Computed values

With HISS, we obtain for the (100) surface of AgPbSeF (P4/nmm) (12.3 Å film) an electron affinity of 3.1 eV.

Calculations on Nb substituting for Ti in TiRhCu4 (F-43m) (1 in 4) with PET-OMAD-S (machine-learned potential) yield a substitution energy of 0.4 eV.

With r2SCAN+D3(BJ)-ATM, we obtain for the SrPdAgAs2 (100) surface (P4/nmm) (slab thickness = 8.8 Å) a surface energy of 1.0 J/m2.

Calculations on the SmAgPb (10-10) surface (P6_3mc) (slab thickness = 8.5 Å) with PBEsol yield a mean distance to the nearest neighbour of 2.994 Å, a distance between the film's outermost nuclei of 7.219 Å and a shortest distance between two atoms of 2.855 Å.

With r2SCAN, we obtain for ordered In0.75Al0.25As0.5Sb0.5 (Pmm2) a calculated widest gap near the Fermi level of 0.268 eV and a calculated gap between filled and empty levels of 0.268 eV.

Calculations on the Cu7Al3 (100) surface (C2/m) (slab thickness = 19.2 Å) with PBEsol yield a surface energy of 1.8 J/m2.

Calculations on tin replacing aluminum in Sc9ZrAl2 (P4/mmm) (1-in-4 replacement) with r2SCAN yield a lattice constant a of 4.475 Å, a lattice constant c of 13.66 Å, a mean distance from the doped site to its 12 nearest neighbours of 3.194 Å and a change in volume per atom of 0.889 %.

Calculations on lead replacing indium (site 4 of 8) in ordered InTe0.25Se0.5S0.25 (Pm) (1-in-16 replacement) with rVV10 (remark: doubtful: the moment doesn't fit the electron count, so bands are partly filled on this k-mesh) yield a calculated gap between filled and empty levels of 0.000 eV.

Calculations on silver replacing iridium (next to 11 Ir and 1 W) in WIr8 (I4/mmm) (1-in-24 replacement) with PBEsol yield a density of states within about 0.4 eV of the Fermi level of 0.795 states/eV per atom.

Calculations on Sr4Zn (I4/mmm) with r2SCAN+rVV10 yield a volume of 44 Å³/atom.

Calculations on Cr4Fe (C2/m) with PBEsol+DMFT yield a largest lasting moment of a d shell in the paramagnet of 1.057 μB, a largest instantaneous moment of a d shell of 2.023 μB and a mass enhancement of the quasiparticles of 1.849.

Calculations on NbRu2Fe (Fm-3m) with SCAN+rVV10 yield a density of states within about 0.4 eV of the Fermi level of 0.445 states/eV per atom, a spin polarisation near the Fermi level of -36.86 % and a largest spin moment on one atom of 3.464 μB.

Calculations on the Ni2AgAl3 (110) surface (P4/mmm) (slab thickness = 8.1 Å) with PBEsol yield a density of states within about 0.2 eV of the Fermi level of 0.468 states/eV per atom.

With r2SCAN, we obtain for a slab model of the (001) surface of PtCu2 (about 11 Å thick, with iron in place of the outermost copper) a density of states within about 0.2 eV of the Fermi level of 0.541 states/eV per atom, a spin polarisation near the Fermi level of -42.32 % and a largest spin moment on one atom of 3.552 μB.

With PBEsol, we obtain for FeCoPt4Ni3 (Cm) a density of 15.52 g/cm³, a mean distance to the nearest neighbour of 2.555 Å, a lattice constant a of 8.186 Å, a lattice constant b of 3.734 Å, a lattice constant c of 7.835 Å and a β of the conventional cell of 106.8 °.

With TASK, we obtain for a sheet of Sn2SSe3 (Cm) (2 layers) (remark: doubtful) an ionization energy of 6.3 eV.

With PBEsol, we obtain for the InGaNAs (110) surface (Pmc2_1) (slab thickness = 6.6 Å) a surface energy of 0.6 J/m2.

With r2SCAN0, we obtain for a neutral sulfur antisite on the selenium site (site 3 of 3) in ZrPtSSe3 (Pm) (24-site supercell) a calculated widest gap near the Fermi level of 1.607 eV and a calculated gap between filled and empty levels of 1.607 eV.

Calculations on the CoNiSi2 (010) surface (Pmc2_1) (slab thickness = 5.8 Å) with MACE-MPA-0 (machine-learned potential) yield a surface energy of 2.9 J/m2.

Calculations on niobium replacing zirconium in ZrTi2InB (P2/m) (1-in-6 replacement) with r2SCAN yield a substitution energy of 0.6 eV.

Calculations on RhSn2 (I4/mcm) with PBEsol+DMFT yield a largest lasting moment of a d shell in the paramagnet of 0.051 μB and a largest instantaneous moment of a d shell of 1.154 μB.

With MS0, we obtain for antimony replacing selenium (site 2 of 5) in ordered Ga0.5Al0.5Te0.375Se0.625 (P3m1) (1-in-20 replacement) (remark: doubtful: it includes the strain energy of another functional's geometry) a substitution energy of 2.5 eV.

Calculations on the NbCoGe (010) surface (Pnma) (slab thickness = 3.7 Å) with PET-OMat-S (machine-learned potential) yield a surface energy of 2.0 J/m2.

Calculations on the DyHg (110) surface (Pm-3m) (slab thickness = 5.2 Å) with MS0 (remark: doubtful: the cells may be in different spin or electronic states, so their differences needn't come from the stated change) yield a density of states within about 0.2 eV of the Fermi level of 2.030 states/eV per atom, a spin polarisation near the Fermi level of -57.87 % and a largest spin moment on one atom of 4.328 μB.